Simulation summary

crystal & functional & remark & length of the longest Si-I bond within the adsorbed species [Å] \\
\hline
SiI2N(C(CH3)(NCH3))(CH3) on the Ni-terminated δ-Ni2Si(100) surface (b < a < c) & rev-vdW-DF2 & some starts fell apart, so it may be short-lived & 2.86 \\
SiI2N(CH3)2 adsorbed on Si-terminated t-MoSi2(112) & rev-vdW-DF2 & - & 2.65 \\